{"formula": "HgBa2Te2", "sg": "P4/nmm, tetragonal", "xc": "r2SCAN+rVV10", "density [g/cc]": 6.15, "energy above the lowest-energy combination of other phases [meV atom⁻¹]": 69, "atomisation energy per atom [eV atom⁻¹]": 3.64}